DFT results

Calculations on A15 Ti3Ir (Pm-3n) with r²SCAN yield a density of 8.926 g/cm³, a mean distance to the nearest neighbour of 2.573 Å, a lattice constant a of 4.999 Å and a mean distance from the Ir site to its 12 nearest neighbours of 2.795 Å. Experiment gives it a = 5.01 Å (A15). Calculations on B3N2As (Cm, No. 8) with rev-vdW-DF2 yield a density of 3.552 g/cm³, a mean distance to the nearest neighbour of 1.567 Å, a lattice constant a of 4.712 Å, a lattice constant b of 8.284 Å, a lattice constant c of 3.448 Å and a β of the conventional cell of 109.9 °. With PBEsol, we obtain for InBAs2 (P-4m2) a density of 5.696 g/cm³, a mean distance to the nearest neighbour of 2.272 Å, a lattice constant a of 3.736 Å, a lattice constant c of 5.755 Å and a mean distance from the As site to its 2 nearest neighbours of 2.172 Å. Calculations on vanadium(III) oxyfluoride (R-3m, No. 166) with LDA yield a density of 5.211 g/cm³, a mean distance to the nearest neighbour of 2.041 Å, a lattice constant a of 3.327 Å, a lattice constant c of 17.14 Å and a shortest distance from V to another atom of 1.996 Å. In experiments on VOF (rutile, P42/mnm), the density is 4.41 g/cm³ (X-ray density, X-ray cell). With PBE, we obtain for BaSnO2 (P4mm) (-0.75% biaxial strain in the (001) plane) a density of 6.140 g/cm³, a mean distance to the nearest neighbour of 2.335 Å, a shortest distance from Sn to its first shell of neighbours of 2.236 Å, a longest distance from Sn to its first shell of neighbours of 2.236 Å and a strain normal to the (001) plane of 1.947 %. With PBEsol, we obtain for CsRbSn2Cl6 (P4/mmm) a density of 3.326 g/cm³, a mean distance to the nearest neighbour of 2.972 Å, a lattice constant a of 5.505 Å, a lattice constant c of 11.01 Å and a mean distance from the Sn site to its 6 nearest neighbours of 2.753 Å. With PBE, we obtain for B2 TiAl (Pm-3m) a density of 3.846 g/cm³, a mean distance to the nearest neighbour of 2.758 Å, a lattice constant a of 3.185 Å and a shortest distance from Al to another atom of 2.758 Å. In the lab, TiAl (P4/mmm) shows a density of 3.8 g/cm³ (stoichiometric binary). With r²SCAN, we obtain for cinnabar-type mercury(II) selenide a density of 8.336 g/cm³, a mean distance to the nearest neighbour of 2.516 Å and a lattice constant c of 9.901 Å. Measurements on HgSe (sphalerite, F-43m) find a density of 8.25 g/cm³. With r²SCAN, we obtain for VTiSi2 (Cmmm, No. 65) a density of 4.735 g/cm³, a mean distance to the nearest neighbour of 2.514 Å, a lattice constant a of 3.459 Å, a lattice constant b of 4.222 Å, a lattice constant c of 7.443 Å and a mean distance from the V site to its 12 nearest neighbours of 2.661 Å. With PBEsol, we obtain for Ca3AsI3 (Pm-3m) a density of 4.117 g/cm³, a mean distance to the nearest neighbour of 3.073 Å, a lattice constant a of 6.147 Å and a mean distance from the I site to its 4 nearest neighbours of 3.073 Å. With PBEsol, we obtain for YIn3N4 (Pm-3m) a density of 7.762 g/cm³, a mean distance to the nearest neighbour of 2.357 Å, a lattice constant a of 4.713 Å and a mean distance from the In site to its 6 nearest neighbours of 2.357 Å. With r²SCAN, we obtain for zirconium(IV) oxide (Pbcn, No. 60) a density of 5.482 g/cm³, a mean distance to the nearest neighbour of 2.045 Å, a lattice constant a of 4.994 Å, a lattice constant b of 5.717 Å, a lattice constant c of 5.229 Å and a mean distance from the Zr site to its 6 nearest neighbours of 2.114 Å. In experiments on ZrO2 (phase not stated), the density is 5.8 g/cm³ (ceramic, 298 K).